DFT results

With DFT (PBEsol), we obtain for TiH (P4̄2m) a formation energy from the elements of -0.41 eV atom⁻¹.
Calculations on Li₂CuSi (F4̄3m) with r2SCAN meta-GGA yield a formation energy from the elements of -0.28 eV atom⁻¹.
With r2SCAN meta-GGA, we obtain for CsTlHfF₆ (P3m1) a formation energy from the elements of -3.44 eV atom⁻¹.
Calculations on Ca₂IrAu (Fm3̄m) with r2SCAN meta-GGA yield a formation energy from the elements of -0.50 eV atom⁻¹.